First-principles data

Ti5Si3 (titanium silicide) in No. 193, diffusion of interstitial fluorine, highest TS for [001] diffusion, F–Ti coordination number 3; r2SCAN (remark: rough, from a coarse k-mesh); Ω_rel 9.6 Å³
bare m-HfO2(001) surface, surface Hf atom (bonded to 5 O and H, and to 2 C of the adsorbate; 0.8 Å below the adsorbate-free surface's top heavy atom) beside intact adsorbed ZnEt2, 0.95 nm⁻² coverage; r²SCAN on r²SCAN+rVV10 geometries (remark: the surface is metastable, as it has a lower form); initial-state Bader charge of Hf (no core hole) 2.58 e; q_Bader(Hf) with the core hole (hole charge included) 2.66 e
P substituting for Al at the coincidence interface of IrAl(110) with Ta-terminated WC-type TaN(0001), one solute atom per 1.14 nm², with TaN strained -0.4% and -4.2% to fit a 9:16 surface-cell match at 5.9° rotation; RPBE (remark: the same calculation in r2SCAN missed its lab check; an idealized interface, with no sites tried inside the TaN; the conductor would break within itself first); ΔW_sep per solute atom (Rice-Wang), solute on the IrAl fracture surface, negative for embrittlement -0.60 eV
monoclinic ZrO2, magnesium–yttrium complex (Mg_Zr–Y_Zr), charge 0, spin 1/2, about C1 symmetry, nucleus: O with 3 Zr at 2.07 to 2.14 Å, 2.6 Å from the atom with the most spin; DD-PBE0 on HSE06 geometries; isotropic part of the ¹⁷O hyperfine tensor -6.48 MHz; anisotropic ¹⁷O hyperfine coupling constant b (A∥ = a + 2b) -6.92 MHz; ¹⁷O quadrupolar coupling constant CQ -0.90 MHz; N↑ − N↓ in the atom's Voronoi cell 0.038 electrons
Si-N bond breaking by H3PO4(aq) plus H3O⁺(aq) in SiCN modeled as a Si(CH3)(NH2)2-NHSiH3 cluster, reactants plus 3 explicit H2O, preformed etchant complex conc. 1 M, associative mechanism; PBE0-D3(BJ)/SMD//B3LYP-D4 (remark: this method missed its lab check; probably overstates the barrier, as another protonated group would leave first; ωB97M-V's Si-N barriers are far below those from measured etch rates); effective activation Gibbs energy at 25 °C (maximum rise above the lowest preceding minimum, reactants included) 43.2 kJ mol⁻¹; log10 k (Eyring, per bond, k in s⁻¹, 25 °C, 1 M preassociated etchant) 5.2
2H-WS2, molybdenum–vacancy complex (Mo_W–V_S), polytype 2H, measured unit-cell dimensions, charge q = 0; r2SCAN (remark: such values missed their lab check, which had only other elements); initial-state W 4f BE shift vs. the perfect crystal (avg. of 2 atoms, 2.5 Å from defect center) 0.00 eV; initial-state S 2p BE shift vs. the perfect crystal (avg. of 2 atoms, 2.5 Å from defect center) -0.02 eV; S 2p initial-state CLS (binding-energy scale, perfect-crystal reference) of one atom at a distance of 2.6 Å from the defect centre -0.12 eV; initial-state S 2p BE shift vs. the perfect crystal (avg. of 2 atoms, 3.3 Å from defect center) 0.02 eV; initial-state W 4f BE shift vs. the perfect crystal (avg. of 2 atoms, 3.4 Å from defect center) 0.04 eV; initial-state S 2p BE shift vs. the perfect crystal (avg. of 2 atoms, 3.4 Å from defect center) 0.07 eV
decomposition of SiH2Cl2* to SiHCl2* + H* over silicon-terminated TaSi2(10-12) with preadsorbed chlorine (9.2 atoms/nm²), simulation cell of 1.53 nm² in the surface plane; harmonic transition-state theory on optB88-vdW//rev-vdW-DF2 (remark: the same calculation in rev-vdW-DF2 missed its lab check on clean surfaces' barriers; the surface itself rearranges; the layer rearranges into a lower form than its reference; it may split as it lands; the layer has a lower arrangement that the search missed; the barrier may be too high, as the path starts above the reactants' lowest state; counts from the reactant's rearranged layer; the top may be too high, as its layer is in a higher form than the reactant's; may include a further rebuilding of the surface; the layer is metastable); log10 kf(200 °C) in s⁻¹ -14.4; log10 kf(300 °C) in s⁻¹ -9.8; log10 kf(400 °C) in s⁻¹ -6.6
GaAlAs2 (P-4m2) with Cd on 6.25% of the Ga sites (6.8×10²⁰ cm⁻³), ordered alloy, periodic array of neutral dopants, at the undoped r2SCAN lattice, no spin-orbit coupling; TASK on r²SCAN geometries (remark: the same calculation in HSE06 missed its lab check); optical effective mass of holes m*_opt 0.514 m_e; intraband plasma frequency 1.36 eV